Compound & Case & Functional & Remark & Result \\
\hline
hydroxylated (1̄11) surface of monoclinic HfO₂ with 2.3 terminal and 2.3 bridging OH groups per nm² & surface O atom (bonded to 2 Hf, and to C of the adsorbate; 0.8 Å below the adsorbate-free surface's top heavy atom) beside intact adsorbed HCHO, coverage 0.76 × 10¹⁴ cm⁻² & r2SCAN ΔSCF on r2SCAN+rVV10 geometries & its lab check passed, but had no case like this; a bond of the surface opens & binding energy Eb of the oxygen 1s level with respect to the vacuum level of the surface without adsorbates (calibrated to one measured line) 536.50 eV; O 1s CLS relative to the substrate component 1.30 eV; initial-state O 1s chemical shift referenced to the substrate signal 0.77 eV; final-state component of the O 1s CLS (referenced to the substrate line) 0.53 eV \\
α-cristobalite SiO₂(101) surface with 4.9 single silanol groups per nm² & O atom (in CHFeO2; bonded to C and Fe; accepting an H bond from O; one of 2 alike) of the adsorbed product of the step O-Fe(C5H5)* + HCOOH → O-Fe(O2CH)* + CpH (earlier: FeCp2 binds at O-H and loses Cp as CpH), coverage 0.61 × 10¹⁴ cm⁻² & HSE06 ΔSCF on r2SCAN+rVV10 geometries & its lab check passed, but had no case like this; the product may have lower forms; less sure, as electrons probably drifted into a level that the hole pulls down & binding energy Eb of the oxygen 1s level with respect to the vacuum level of the surface without adsorbates (calibrated to one measured line) 538.02 eV; O 1s CLS relative to the substrate component 0.06 eV \\
hydroxylated bixbyite In2O3(111), with 3.4 bridging OH per nm² & O atom (in C2F3O2; bonded to C, and to In of the surface; one of 2 alike) of the adsorbed product of the step OH* + CF3COOH → O2CCF3* + H2O, coverage 0.56 per nm² & HSE06 ΔSCF on r2SCAN+rVV10 geometries & its lab check passed, but had no case like this; the product may have lower forms & binding energy Eb of the oxygen 1s level with respect to the vacuum level of the surface without adsorbates (calibrated to one measured line) 536.68 eV; O 1s CLS relative to the substrate component 2.85 eV \\
am-InGaZnO₄ with a surface OH concentration of 6.9 per nm² & surface O atom (bonded to Zn and Ga, and to Ta of the adsorbate; 0.5 Å below the adsorbate-free surface's top heavy atom) beside the adsorbed product of the step O-H* + O-Ta(NMe2)4* → (O)2Ta(NMe2)3* + HNMe2 (earlier: Ta(NMe2)5 binds at O-H and loses NMe2 as HNMe2), coverage 0.86 × 10¹⁴ cm⁻² & r2SCAN ΔSCF on r2SCAN+rVV10 geometries & its lab check passed, but had no case like this; one small patch, and a learned potential made the glass; the surface is metastable, as it has a lower form; the product may have lower forms & binding energy Eb of the oxygen 1s level with respect to the vacuum level of the surface without adsorbates (calibrated to one measured line) 535.66 eV; O 1s CLS relative to the substrate component 1.12 eV; initial-state O 1s chemical shift referenced to the substrate signal 0.94 eV; final-state component of the O 1s CLS (referenced to the substrate line) 0.18 eV \\
Si(100)-(2×1) slab with one OH at the same end of every dimer in a row and one H at the opposite end & surface O atom (bonded to Si, and to Ga of the adsorbate; level with the adsorbate-free surface's top heavy atom) beside the adsorbed product of the step O-H* + GaMe3 → O-GaMe2* + CH4, coverage 0.85 × 10¹⁴ cm⁻² & r2SCAN ΔSCF on r2SCAN+rVV10 geometries & its lab check passed, but had no case like this; the surface is metastable, as it has a lower form; the product may have lower forms & binding energy Eb of the oxygen 1s level with respect to the vacuum level of the surface without adsorbates (calibrated to one measured line) 534.62 eV \\
hydroxyl-terminated wurtzite ZnO(0001) with bridging OH at a surface density of 5.6 nm⁻² & surface O atom (bonded to Zn, and to Sn of the adsorbate; 0.6 Å above the adsorbate-free surface's top heavy atom) beside the adsorbed product of the step O-H* + SnI4 → O-SnI3* + HI, coverage 0.92 × 10¹⁴ cm⁻² & r2SCAN ΔSCF on r2SCAN+rVV10 geometries & its lab check passed, but had no case like this; the slab has an unscreened polarization field; the slab's own field lowers the top's lines by roughly 0.2 eV against the substrate's; the product may have lower forms & binding energy Eb of the oxygen 1s level with respect to the vacuum level of the surface without adsorbates (calibrated to one measured line) 532.73 eV; O 1s CLS relative to the substrate component -0.55 eV; initial-state O 1s chemical shift referenced to the substrate signal -0.31 eV \\
hydroxylated α-Al₂O₃ (0001) facet with bridge-bonded OH at a surface concentration of 15.3/nm² & O atom (in a molecule with no bond to the surface; bonded to H and C; accepting an H bond from O, donating an H bond to O) of intact adsorbed 2,2,6,6-tetramethyl-3,5-heptanedione (enol), coverage 0.73 × 10¹⁴ cm⁻² & HSE06 ΔSCF on r2SCAN+rVV10 geometries & its lab check passed, but had no case like this & binding energy Eb of the oxygen 1s level with respect to the vacuum level of the surface without adsorbates (calibrated to one measured line) 538.07 eV; O 1s CLS relative to the substrate component 3.91 eV \\
clean β-Ga₂O₃(010) slab & surface O atom (bonded to Ga, and to C of the adsorbate; 0.2 Å above the adsorbate-free surface's top heavy atom) beside intact adsorbed acetylacetone (enol), coverage 0.73 × 10¹⁴ cm⁻² & HSE06 ΔSCF on r2SCAN+rVV10 geometries & its lab check passed, but had no case like this; the surface is metastable, as it has a lower form; at best metastable, as a reacted form is lower; a bond of the surface opens & binding energy Eb of the oxygen 1s level with respect to the vacuum level of the surface without adsorbates (calibrated to one measured line) 536.66 eV; O 1s CLS relative to the substrate component 0.37 eV \\
hydroxylated monoclinic ZrO2(-111), with 4.5 bridging OH per nm² & surface O atom (bonded to H and 2 Zr; donating an H bond to O; 0.3 Å below the adsorbate-free surface's top heavy atom) beside intact adsorbed SiMe3(OEt), coverage 0.75 per nm² & r2SCAN ΔSCF on r2SCAN+rVV10 geometries & its lab check passed, but had no case like this; a bond of the surface opens & binding energy Eb of the oxygen 1s level with respect to the vacuum level of the surface without adsorbates (calibrated to one measured line) 535.53 eV; O 1s CLS relative to the substrate component 0.87 eV; initial-state O 1s chemical shift referenced to the substrate signal 0.05 eV; final-state component of the O 1s CLS (referenced to the substrate line) 0.82 eV \\
W(110)–amorphous SiO₂–W(110) junction with O added at an areal density of 1.8 nm⁻² & O atom (bonded to 1 Si at 1.60 Å and 1 La at 2.20 Å with an angle of 137°; bonded to the added La; 4.5 Å into the amorphous SiO2 from the electrode's outer plane) at La on Si's site (3.0 Å into the amorphous SiO2 from the electrode's outer plane) in a stack & r2SCAN ΔSCF & atoms' shifts narrowly missed their lab check; one small model of the interface; the stack has a lower, rebuilt form; includes a wider rearrangement of the stack; atoms move off their sites; the oxide's binding energies are probably too high & O 1s BE (vs. EF, calibrated to one measured line) 530.72 eV \\
am-Ta₂O₅ with a surface OH concentration of 4.7 per nm² & surface O atom (bonded to H and 3 Ta; 2.6 Å below the adsorbate-free surface's top heavy atom) beside the adsorbed product of the step O-H* + O-Ta(NtBu)(NEt2)2* → (O)2Ta(NtBu)(NEt2)* + HNEt2 (earlier: Ta(NtBu)(NEt2)3 binds at O-H and loses NEt2 as HNEt2), coverage 0.79 × 10¹⁴ cm⁻² & PBEsol ΔSCF on r2SCAN+rVV10 geometries & its lab check passed, but had no case like this; one small patch, and a learned potential made the glass; the surface is metastable, as it has a lower form; the product may have lower forms & binding energy Eb of the oxygen 1s level with respect to the vacuum level of the surface without adsorbates (calibrated to one measured line) 536.61 eV; O 1s CLS relative to the substrate component 1.27 eV \\
hydroxylated hexagonal La2O3(0001), with 10.0 OH per nm² & surface O atom (bonded to H and 2 La, and to Ti of the adsorbate; 0.1 Å above the adsorbate-free surface's top heavy atom) beside the adsorbed product of the step O-H* + Ti(NMe2)4 → O-Ti(NMe2)3* + HNMe2, coverage 0.83 per nm² & HSE06 ΔSCF on r2SCAN+rVV10 geometries & its lab check passed, but had no case like this; one of several forms of this termination; the surface is metastable, as it has a lower form; the product may have lower forms; a little less sure, as it converged slowly & binding energy Eb of the oxygen 1s level with respect to the vacuum level of the surface without adsorbates (calibrated to one measured line) 534.55 eV \\